Computed values

Crystal, Space group, Case, measured, Functional, Remark, Result
wurtzite GaSb, -, "(101̄0) surface plane, 7.6 Å film", GaSb (F-43m): electron affinity = 4.03 eV, GGA-PBE, -, E_vac − E_CBM 4.03 eV
In₂AlAs₃, P3m1, "(112̄0) surface plane, 6.3 Å film", -, GGA-PBEsol, -, E_vac − E_CBM 4.71 eV
Pt₄Tl₂Bi₃I₃, Cm, "free-standing 2D crystal, 2 layers", -, HSE, doubtful, E_vac − E_CBM 3.80 eV
Tl₃AsSe₃, R3m, -, -, PW91, doubtful: it includes the strain energy of another functional's geometry, formation energy from the elements -0.31 eV/atom